Simulation summary

Compound, Case, Functional, Remark, Number of conduction-band electrons per donor
MgZnO2 (Pmc21) with Mo on 3.12% of the Mg sites (6.6×10²⁰ cm⁻³), "ordered alloy, periodic array of neutral dopants, at the undoped r2SCAN lattice, site symmetry 1, no spin-orbit coupling", LAK on r2SCAN geometries, "not checked against measurements; another form is close in energy, and other methods may prefer it; one dopant per cell can't show mixed charge states", 1
InAlP₂ in the P-4m2 structure with 3.12% substitution of Al by Si (3.4×10²⁰ cm⁻³), "ordered alloy, periodic array of neutral dopants, at the undoped r2SCAN lattice, no spin-orbit coupling", TASK on r2SCAN geometries, not checked against measurements, 1
InGaZnO4 (R3m) with Ge on 11.1% of the Zn sites (1.4×10²¹ cm⁻³), "crystal with Ga and Zn in separate layers, periodic array of neutral dopants, at the undoped r2SCAN lattice, site symmetry m, no spin-orbit coupling", LAK on r2SCAN geometries, not checked against measurements, 2
"heavily sulfur-doped BP (F-43m, 1.3×10²¹ dopant atoms/cm³ on 3.12% of the phosphorus sites)", "periodic array of neutral dopants, at the undoped r2SCAN lattice, no spin-orbit coupling", LAK on r2SCAN geometries, not checked against measurements, 1
3C-SiC (F-43m) with S on 1.56% of the Si sites (7.6×10²⁰ cm⁻³), "periodic array of neutral dopants, at the undoped r2SCAN lattice, site symmetry -43m, no spin-orbit coupling", TASK on r2SCAN geometries, "not checked against measurements; another form is close in energy, and other methods may prefer it", 2
heavily tellurium-doped GaAlAs₂ (P-4m2) with 6.25% arsenic-site substitution (1.4×10²¹ cm⁻³), "ordered alloy, periodic array of neutral dopants, at the undoped r2SCAN lattice, no spin-orbit coupling", TASK on r2SCAN geometries, not checked against measurements, 1
bulk AlP (F-43m) in which 1.56% of the aluminum sites are occupied by tin (impurity density 3.8×10²⁰ cm⁻³), "periodic array of neutral dopants, at the undoped r2SCAN lattice, no spin-orbit coupling", r²SCAN, not checked against measurements, 1
"As-doped InGaZnO₄ (R3m, 11.1% of Zn sites substituted, 1.4×10²¹ cm⁻³)", "crystal with Ga and Zn in separate layers, periodic array of neutral dopants, at the undoped r2SCAN lattice, site symmetry 1, no spin-orbit coupling", TASK on r2SCAN geometries, "not checked against measurements; another form is close in energy, and other methods may prefer it; one dopant per cell can't show mixed charge states", 1